Formula & Method & Remark & Result \\
\hline
junction between BiScO$_{3}$ and YLuO$_{3}$, pseudomorphic on KTaO$_{3}$(001) & a dielectric-dependent hybrid with spin–orbit coupling & - & hole barrier from the first layer into the second 0.396 eV; computed first layer's gap 3.525 eV; computed second layer's gap 6.344 eV \\
Tl(0001)/orthorhombic perovskite-structured LaGaO$_{3}$(010) & r2SCAN+rVV10 & - & spacing 1.93 Å \\
OsP$_{2}$(101) [Pnnm] on a BaZnOS(010) [Cmcm] substrate & r2SCAN+rVV10 & - & work of separation 1.04 J/m²; shortest distance across 2.30 Å; interface dipole 1.07 eV \\
Ni(111) [Fm-3m] on an Y$_{6}$WO$_{12}$(10-11) [R-3] substrate & r2SCAN+rVV10 & this method failed a lab check: work of separation & work of separation 1.59 J/m² \\
PdSb on AlN(000-1) & r2SCAN with HSE06 band edges & this method failed its lab check & electron barrier 3.29 eV; hole barrier 2.32 eV \\
TiO(001) [C2/m] on a ZnGeN$_{2}$(010) [Pna2$_{1}$] substrate & r2SCAN+rVV10 & - & shortest distance across 1.88 Å; interface dipole -1.47 eV \\
largely disordered BaPt electrode on HfSiO$_{4}$, with 4.5 O/nm² at the interface & r2SCAN with HSE06 band edges & a learned potential made the glass; doubtful & hole barrier 5.003 eV \\
Ba on amorphous HfO2 & r2SCAN with HSE06 band edges & a learned potential made the glass; doubtful & hole barrier 4.571 eV \\
junction between In$_{0.1875}$Al$_{0.6875}$Ga$_{0.125}$N and AlGaN (Al content 18.75%), pseudomorphic on GaN(0001) & HSE06 with spin–orbit coupling & this method failed a lab check: barrier for holes & hole barrier from the first layer into the second -0.187 eV \\
crystalline HfScN2 on amorphous HfSiO4 with 4.5 O/nm² between them & r²SCAN & a learned potential made the glass & work function of the parted electrode 4.595 eV \\
La$_{2}$O$_{3}$(0001) [P-3m1] on a Cu(111) [Fm-3m] substrate & r2SCAN+rVV10 & this method missed its lab check & static permittivity of the film's bulk crystal along the normal 24.9; electronic permittivity of the film's bulk crystal along the normal 4.42 \\
YB2 on H-terminated diamond(001) & r²SCAN & - & interface energy 1.94 J/m² \\
ZrGe(001) [Pnma] on a Ta(110) [Im-3m] substrate & r2SCAN+rVV10 & - & work of separation 3.73 J/m²; shortest distance across 2.62 Å; contact potential -1.19 eV \\
Hf$_{5}$Si$_{3}$(10-10) [P6$_{3}$/mcm] on a GaN(11-20) [P6$_{3}$mc] substrate & r2SCAN+rVV10 & this method failed a lab check: work of separation & work of separation 3.11 J/m² \\
MgCu$_{2}$ contact to 4H-SiC(0001) & r2SCAN with HSE06 band edges & this method failed its lab check & electron barrier 1.68 eV; hole barrier 1.46 eV \\
Ta(100) [Im-3m] on a MgSiN$_{2}$(100) [Pna2$_{1}$] substrate & r2SCAN+rVV10 & this method failed a lab check: work of separation & work of separation 2.71 J/m² \\